{"compound": "tetragonal Cd3Mg2SeTe4", "space_group": "I4mm", "method": "r2SCAN-L", "density of states within about 0.2 eV of the Fermi level [states/eV per atom]": 0.252}
{"compound": "monoclinic CaIn4Pd2Si2Sr", "space_group": "C2", "method": "r2SCAN", "density [g/cm³]": 6.386, "mean distance to the nearest neighbour [Å]": 2.731, "lattice constant a [Å]": 6.187, "lattice constant b [Å]": 11.74, "lattice constant c [Å]": 6.135, "β of the conventional cell [°]": 92.39}
{"compound": "YIn3AlN5", "space_group": "Imm2", "method": "HSE06", "formation energy [eV per atom]": -0.47}
{"compound": "tetragonal Cu3Zr4", "space_group": "I4/mmm", "method": "EAM (force field)", "remark": "without LO-TO splitting", "highest zone-center phonon frequency [cm⁻¹]": 235}
{"compound": "monoclinic CGeSi3", "space_group": "C2/m", "method": "PBEsol", "volume [Å³ per atom]": 16.3}
{"compound": "tetragonal CdCu8", "space_group": "I4/mmm", "method": "PBEsol", "remark": "without LO-TO splitting", "highest zone-center phonon frequency [cm⁻¹]": 232}
{"compound": "tetragonal MnNiPt6", "space_group": "I4/mmm", "method": "PBEsol", "density of states within about 0.2 eV of the Fermi level [states/eV per atom]": 1.214, "spin polarisation near the Fermi level [%]": 19.07, "largest spin moment on one atom [μB]": 3.244}
{"compound": "cubic CCo6Hf2", "space_group": "Fm-3m", "system": "in the ferromagnetic phase", "method": "r2SCAN", "remark": "doubtful: it includes the strain energy of another functional's geometry", "formation energy [eV per atom]": -0.22}
{"compound": "trigonal Hf4S7Se3Sn", "space_group": "P3m1", "method": "PET-OMAD-S+D3(BJ) (machine-learned potential)", "remark": "without LO-TO splitting", "highest zone-center phonon frequency [cm⁻¹]": 343}
{"compound": "orthorhombic Au4BiIn2Sb", "space_group": "Amm2", "system": "ε = +1.6% along [010], all other strain components zero", "method": "PBEsol", "remark": "doubtful", "energy relative to the unstrained cell [meV/atom]": 1.856}
{"compound": "hexagonal AsC2Mn4Ni", "space_group": "P-6m2", "method": "HSE06", "remark": "doubtful", "bulk modulus [GPa]": 114}
{"compound": "orthorhombic InPd4Sn", "space_group": "Cmmm", "method": "HSE06", "remark": "without LO-TO splitting", "highest zone-center phonon frequency [cm⁻¹]": 189}